DFT results

t-zirconium(IV) oxide, (100) in-plane biaxial strain of -3% by PET-MAD-S 1.6 (machine-learned potential) => energy difference ΔE with respect to the unstrained lattice 20.53 meV per atom, average in-plane normal stress (+ tensile, − compressive) -10.31 GPa
epsilon-triiron nitride, (11-20) in-plane biaxial strain of -2% by MACE-MPA-0 (machine-learned potential) => energy difference ΔE with respect to the unstrained lattice 7.586 meV per atom, average in-plane normal stress (+ tensile, − compressive) -6.064 GPa